Computed values

Task: estimate the r²SCAN, harmonic result for CsCl-type LaTl (No. 221).
Answer: min ω_opt(Γ) (r2SCAN, < 0 if imaginary) 72 cm⁻¹, highest zone-centre mode frequency from r²SCAN, neglecting LO–TO splitting 72 cm⁻¹, lowest phonon frequency at cell-doubling wave vectors from r2SCAN (negative values denote imaginary modes) 27 cm⁻¹, frequency of the most unstable phonon mode from r2SCAN (negative, or 0 if all modes are stable) 0 cm⁻¹, ω_max (r2SCAN) 129 cm⁻¹ and ⟨ωph⟩ (r2SCAN) 68 cm⁻¹

Task: estimate the DFT (r2SCAN) result for GdThN2 (I41/amd).
Answer: ρ_calc 10.56 g/cc, cohesion energy 6.65 eV/atom and DOS(EF) 0.28 per eV per atom

Task: estimate the DFT (r2SCAN) result for cubic Ti₄Fe₃Cu (No. 229).
Answer: cell volume per atom 13.7 Å3/atom

Q: What does r²SCAN+rVV10 give for Cs4SnCl6 (P4/mnc)?
A: The cell volume per atom is 36.1 Å3/atom.

Task: estimate the DFT (r2SCAN) result for tetragonal La₃MoN₅ (No. 140).
Answer: total magnetic moment per atom 0.00 μ_B/atom

Q: What does DFT (r2SCAN) give for M-type LuTaO₄ (No. 15) (gap: HSE06, wavelength: 589, thickness: 500)?
A: The calculated Kane energy at the minimum direct band gap is 0.00 eV.

Task: estimate the DFT (r2SCAN) result for cubic InCr₂O₄ (No. 227).
Answer: calculated band gap Eg 0.00 eV

Task: estimate the r²SCAN+rVV10 result for tetragonal Tl₂PdCl₄ (No. 123).
Answer: ρ_calc 5.26 g/cc, E_hull (compound itself excluded from the hull) 11 meV/atom and cohesion energy 3.07 eV/atom

Q: What does DFT (r2SCAN) give for monoclinic IrSbAs (No. 14)?
A: The total magnetic moment per atom is 0.00 μ_B/atom.

Q: What does DFT (r2SCAN) give for triclinic CuMn₄Ti₃O₁₂ (No. 1)?
A: The cell volume per atom is 10.4 Å3/atom.

Task: estimate the r²SCAN+D4 result for monoclinic SiH₂(NH₂)I (No. 12).
Answer: cell volume per atom 15.0 Å3/atom

Task: estimate the r²SCAN+U+rVV10 result for rhombohedral CsMnF₄ (No. 148).
Answer: maximum atomic magnetic moment μ_max 3.22 μB, saturation magnetization 0.44 T and min(E_non-FM) − EFM 8 meV per magnetic atom
In experiments on CsMnF4 (phase not stated), the ordered moment is 4.04 μB (powder, for Mn, neutron diffraction).

Task: estimate the DFT (PBE) result for hexagonal VMoN₂ (No. 194).
Answer: enthalpy of formation -0.78 eV/atom

Q: What does PBEsol with the coupling to phonons give for rhombohedral Ba₂N (No. 166)?
A: The γ is 9.90 mJ/(mol K²).

Task: estimate the DFT (PBE) result for cubic La₂Sb₃ (No. 220).
Answer: total magnetic moment per atom 0.00 μ_B/atom

Q: What does DFT (PBE) give for trigonal Mn₂Br₃Cl (No. 164)?
A: The ρ_calc is 4.10 g/cc, the E_hull (compound itself excluded from the hull) is 43 meV/atom and the cohesion energy is 3.06 eV/atom.